Simulation summary

PBEsol ΔSCF on r2SCAN+rVV10 geometries run on pristine (1̄11) facet of m-HfO₂, surface Hf atom (bonded to 6 O, and to Cl of the adsorbate; 1.4 Å below the adsorbate-free surface's top heavy atom) beside intact adsorbed SiMe3Cl, areal coverage of 0.76 per square nanometer (remark: its lab check passed, but had no case like this; at best metastable, as a reacted form is lower; less sure for a transition metal in a compound) finished: Hf 4f7/2 BE shift from the substrate signal = 0.16 eV
PBEsol ΔSCF on r2SCAN+rVV10 geometries run on α-cristobalite SiO2(101) with 4.9 single silanols per nm², Hf atom (in C6H19HfN4; bonded to 3 N, and to 2 O of the surface) of the adsorbed product of the step O-Hf(NEtMe)3* + N2H4 → O-Hf(NEtMe)2(NHNH2)* + HNEtMe (earlier: Hf(NEtMe)4 binds at O-H and loses NEtMe as HNEtMe), coverage 0.61 per nm² (remark: not checked against measurements; the product may have lower forms; less sure for a transition metal in a compound) finished: chemical shift of the Hf 4f7/2 binding energy relative to hafnium bonded to 4 nitrogen atoms in gaseous tetrakis(ethylmethylamido)hafnium = 0.97 eV
PBEsol ΔSCF on r2SCAN+rVV10 geometries run on bare Si(100), with buckled dimers (p(2×2)), Hf atom (bonded to 4 Cl, and to 2 Si of the surface) of intact adsorbed HfCl4, coverage 0.85 per nm² (remark: not checked against measurements; at best metastable, as a reacted form is lower; less sure, as electrons probably drifted into a level that the hole pulls down; less sure for a transition metal in a compound) finished: XPS chemical shift of Hf 4f7/2 vs. Hf bonded to 4 Cl in HfCl₄(g) = -2.10 eV
PBEsol ΔSCF on r2SCAN+rVV10 geometries run on Si₃N₄(0001) (β phase, NH₂: 6.0 nm⁻², NH: 6.0 nm⁻²), Hf atom (in H4HfN2; bonded to 2 N, and to 4 N of the surface) of the adsorbed product of the step N-H* + N-Hf(NH2)3* → (N)2Hf(NH2)2* + NH3 (earlier: HfCl4 binds at N-H and loses Cl as HCl, then NH3 replaces the grafted group's Cl with NH2, releasing HCl (three times)), areal coverage of 0.67 per square nanometer (remark: not checked against measurements; the product may have lower forms; less sure for a transition metal in a compound) finished: XPS chemical shift of Hf 4f7/2 vs. Hf bonded to 4 Cl in HfCl₄(g) = -4.81 eV